| Crystal | Space group | Functional | Remark | Formation energy [eV/atom] |
|---|---|---|---|---|
| SnGeO4 | Pnc2 | DFT-PBE | - | -1.57 |
| ordered MoS₁.₅Te₀.₅ | P3m1 | vdW-DF-cx | doubtful: it includes the strain energy of another functional's geometry | -0.85 |
| GaInAlN3 | C2/m | PET-OMat-S+D3(BJ) (machine-learned potential) | - | -0.39 |
| ordered Nb₀.₅Ta₀.₅C | P4/mmm | DFT-PBE | - | -0.65 |
| W₃VGe₂Si₆ | Cm | WC | doubtful: it includes the strain energy of another functional's geometry | -0.33 |
| Ni₃CoGe₄ | R3 | DFT-PBE | - | -0.17 |
| Al4P2AsSb | Pm | DFT-PBE | - | -0.42 |
| MoHfO₅ | I4mm | DFT-PBEsol | - | -2.53 |
| ReMnCa₃Se₇ | I4mm | revPBE | doubtful: it includes the strain energy of another functional's geometry | -0.79 |
| ordered Ta₀.₅Nb₀.₅Si₂ | P2 | revPBE | doubtful: it includes the strain energy of another functional's geometry | -0.49 |
| Sn₄AuIn₄Cu | C2 | DFT-PBEsol | - | -0.07 |
| Cd2GaIn3O8 | R-3m | DFT-PBEsol | - | -1.57 |
| GaZn₂Hf | P4/mmm | PET-OMat-S (machine-learned potential) | - | -0.34 |
| CdZn3O4 | Amm2 | MACE-MPA-0 (machine-learned potential) | - | -1.43 |
| Hf₂CSi | R3̄m | PET-OMAD-S (machine-learned potential) | - | -0.81 |
| ordered AlAs₀.₂₅P₀.₇₅ | P4̄3m | DFT-PBE | - | -0.59 |
| Ni₇FeMn₆ | P4/mmm | PET-OMat-S (machine-learned potential) | - | -0.05 |
| H₂TaNbSe₆ | R3 | SevenNet-0 (machine-learned potential) | doubtful: it includes the strain energy of another functional's geometry | -0.35 |
| NbTi₃Si₂Ge₂ | Pmmm | DFT-r2SCAN | - | -0.44 |
| Al₄TeSeS₂ | P3m1 | DFT (LDA) | - | -0.68 |
| Sn2CdO3 | P4/nmm | rev-vdW-DF2 | - | -1.17 |
| CeYCo6B4 | P6/mmm | DFT-PBEsol | - | -0.55 |
| PtCo₃Fe₄ | Cmmm | PET-OMat-S (machine-learned potential) | - | -0.06 |
| BiLiO₃ | R3̄c | PBE+D3 | - | -1.19 |